Simulation summary

Sr2Ir3AgGe4 in P-4m2 by r2SCAN -> unscreened free-electron (Drude) plasma energy 3.89 eV, smallest principal value of unscreened ħω_p 2.67 eV, position of the lowest plasmon resonance 14.97 eV, plasmonic quality factor −ε$_{1}$/ε$_{2}$ at 633 nm 0.78, percentage of solar radiation absorbed by an opaque slab 36 %, visible light transmission (VLT) through a 10 nm film 38 %
Y$_{2}$PCl$_{2}$ in P-3m1 by r²SCAN+rVV10 -> unscreened free-electron (Drude) plasma energy 3.53 eV, smallest principal value of unscreened ħω_p 0.53 eV, position of the lowest plasmon resonance 1.78 eV, interband absorption edge 2.23 eV, width Δ(ħω) of the transparency band above the plasmon 0.46 eV, percentage of solar radiation absorbed by an opaque slab 58 %
Y2Cu3 in Cmcm by r2SCAN -> unscreened free-electron (Drude) plasma energy 3.86 eV, smallest principal value of unscreened ħω_p 3.01 eV, position of the lowest plasmon resonance 12.64 eV, plasmonic quality factor −ε$_{1}$/ε$_{2}$ at 633 nm 1.3, percentage of solar radiation absorbed by an opaque slab 31 %, visible light transmission (VLT) through a 10 nm film 44 %
Ta$_{2}$S in P4/nmm by r²SCAN+rVV10 -> unscreened free-electron (Drude) plasma energy 3.55 eV, smallest principal value of unscreened ħω_p 2.64 eV, position of the lowest plasmon resonance 22.86 eV, plasmonic quality factor −ε$_{1}$/ε$_{2}$ at 633 nm 0.24, percentage of solar radiation absorbed by an opaque slab 42 %, visible light transmission (VLT) through a 10 nm film 29 %
AlAu$_{3}$La$_{2}$ in Fmmm by r2SCAN -> unscreened free-electron (Drude) plasma energy 3.84 eV, position of the lowest plasmon resonance 11.91 eV, plasmonic quality factor −ε$_{1}$/ε$_{2}$ at 633 nm 0.70, percentage of solar radiation absorbed by an opaque slab 36 %, visible light transmission (VLT) through a 10 nm film 39 %, width of the energy range where the principal components of Re ε differ in sign 0.00 eV
AlZn$_{2}$Y$_{2}$ in Immm by r2SCAN -> unscreened free-electron (Drude) plasma energy 4.06 eV, smallest principal value of unscreened ħω_p 2.87 eV, position of the lowest plasmon resonance 13.22 eV, plasmonic quality factor −ε$_{1}$/ε$_{2}$ at 633 nm 0.51, percentage of solar radiation absorbed by an opaque slab 39 %, visible light transmission (VLT) through a 10 nm film 34 %
Bi$_{2}$SnIn in Fm-3m by r²SCAN+rVV10 -> unscreened free-electron (Drude) plasma energy 9.32 eV, position of the lowest plasmon resonance 13.47 eV, plasmonic quality factor −ε$_{1}$/ε$_{2}$ at 633 nm 1.2, percentage of solar radiation absorbed by an opaque slab 18 %, visible light transmission (VLT) through a 10 nm film 15 %, average interband ε₂ between 800 and 2500 nm 32
Sn$_{4}$Ga$_{3}$ in C2/m by r2SCAN -> unscreened free-electron (Drude) plasma energy 9.45 eV, smallest principal value of unscreened ħω_p 9.39 eV, position of the lowest plasmon resonance 13.70 eV, plasmonic quality factor −ε$_{1}$/ε$_{2}$ at 633 nm 2.8, percentage of solar radiation absorbed by an opaque slab 10 %, visible light transmission (VLT) through a 10 nm film 13 %
ScPd8Bi2 in C2/m by r2SCAN -> unscreened free-electron (Drude) plasma energy 3.38 eV, smallest principal value of unscreened ħω_p 2.96 eV, plasmonic quality factor −ε$_{1}$/ε$_{2}$ at 633 nm 0.15, percentage of solar radiation absorbed by an opaque slab 39 %, visible light transmission (VLT) through a 10 nm film 21 %, width of the energy range where the principal components of Re ε differ in sign 0.00 eV
ordered Hf$_{0.2}$Zr$_{0.8}$N in I4/m by r2SCAN -> unscreened free-electron (Drude) plasma energy 7.96 eV, smallest principal value of unscreened ħω_p 7.63 eV, position of the lowest plasmon resonance 3.29 eV, width Δ(ħω) of the transparency band above the plasmon 0.21 eV, plasmonic quality factor −ε$_{1}$/ε$_{2}$ at 633 nm 9.5, percentage of solar radiation absorbed by an opaque slab 10 %
PtLa$_{3}$Se$_{2}$ in Immm by r²SCAN+rVV10 -> unscreened free-electron (Drude) plasma energy 2.75 eV, smallest principal value of unscreened ħω_p 2.24 eV, position of the lowest plasmon resonance 11.38 eV, percentage of solar radiation absorbed by an opaque slab 64 %, visible light transmission (VLT) through a 10 nm film 68 %, width of the energy range where the principal components of Re ε differ in sign 0.00 eV
BiMoTi$_{4}$ in C2/m by r2SCAN -> unscreened free-electron (Drude) plasma energy 2.62 eV, smallest principal value of unscreened ħω_p 1.92 eV, position of the lowest plasmon resonance 18.59 eV, percentage of solar radiation absorbed by an opaque slab 42 %, visible light transmission (VLT) through a 10 nm film 18 %, width of the energy range where the principal components of Re ε differ in sign 0.00 eV
Pd$_{5}$Ni$_{3}$ in P4/mmm by r2SCAN -> unscreened free-electron (Drude) plasma energy 6.39 eV, smallest principal value of unscreened ħω_p 5.76 eV, position of the lowest plasmon resonance 7.99 eV, plasmonic quality factor −ε$_{1}$/ε$_{2}$ at 633 nm 0.85, percentage of solar radiation absorbed by an opaque slab 26 %, visible light transmission (VLT) through a 10 nm film 24 %
Ga$_{2}$Zn$_{8}$Ag in C2/m by r2SCAN -> unscreened free-electron (Drude) plasma energy 5.90 eV, smallest principal value of unscreened ħω_p 4.91 eV, position of the lowest plasmon resonance 12.38 eV, plasmonic quality factor −ε$_{1}$/ε$_{2}$ at 633 nm 0.75, percentage of solar radiation absorbed by an opaque slab 21 %, visible light transmission (VLT) through a 10 nm film 9 %
ZnAg$_{3}$Na$_{2}$ in R-3m by r2SCAN -> unscreened free-electron (Drude) plasma energy 4.74 eV, smallest principal value of unscreened ħω_p 4.55 eV, position of the lowest plasmon resonance 8.00 eV, plasmonic quality factor −ε$_{1}$/ε$_{2}$ at 633 nm 2.3, percentage of solar radiation absorbed by an opaque slab 18 %, visible light transmission (VLT) through a 10 nm film 40 %
LaHfCu in P4/nmm by r2SCAN -> unscreened free-electron (Drude) plasma energy 4.63 eV, smallest principal value of unscreened ħω_p 2.39 eV, position of the lowest plasmon resonance 12.32 eV, plasmonic quality factor −ε$_{1}$/ε$_{2}$ at 633 nm 0.37, percentage of solar radiation absorbed by an opaque slab 37 %, visible light transmission (VLT) through a 10 nm film 26 %